Q: What does r²SCAN+rVV10 give for a substrate-free Hf₀.₅Zr₀.₅O₂ film 4 cation layers thick, cut parallel to the (110) plane of the non-polar Pbcn crystal (indexed on a 5.0 × 5.7 × 5.2 Å cell, Hf and Zr in alternate planes, with 3 H2O taken up on each face per 39 Å² cell) (remark: this method missed its lab check; it may have no barrier to the lower form; only metastable)?
A: The surface energy per unit area (mean of both faces, relative to the crystal and free H2O at 0 K) is -0.27 J/m2 and the integral adsorption energy per H₂O, starting from the uncovered film (negative for exothermic uptake) is -1.646 eV.

Q: What does one-shot HSE06 on r²SCAN+rVV10 orbitals and geometries give for a freestanding HfO₂ membrane with (001) faces and 6 cation layers, derived from the antipolar orthorhombic Pbca polymorph (indexed on a 10.0 × 5.2 × 5.0 Å cell, at +1.5% biaxial strain, bare) (remark: not checked against measurements; it may have no barrier to the lower form; only metastable)?
A: The surface energy per unit area (mean of both faces, relative to the equally strained crystal) is 1.79 J/m2 and the total energy minus that of the strain-free bulk P21/c structure is 577.9 meV per cation.

Q: What does r²SCAN+rVV10 give for a substrate-free ZrO₂ film 8 cation layers thick, cut parallel to the (011) plane of the non-polar Pbcn crystal (indexed on a 5.0 × 5.6 × 5.2 Å cell, bare) (remark: not checked against measurements; the Pbcn crystal isn't quite a minimum; it may have no barrier to the lower form; only metastable)?
A: The surface energy per unit area (mean of both faces) is 1.88 J/m2 and the energy relative to the most stable structure found for this film is 31 meV per cation.

Task: estimate the PBEsol on r²SCAN+rVV10 geometries result for a free-standing GeO₂(001) thin film (rutile, P42/mnm, 10 cation layers) (2×2 cell, with 4 HF taken up on each face per 78 Å² cell) (remark: not checked against measurements).
Answer: surface energy per unit area (mean of both faces, relative to the crystal and free HF at 0 K) 0.38 J/m2, E − E(bulk P42/mnm rutile + free HF) at 0 K 91.2 meV per cation and integral adsorption energy per HF, starting from the uncovered film (negative for exothermic uptake) -2.153 eV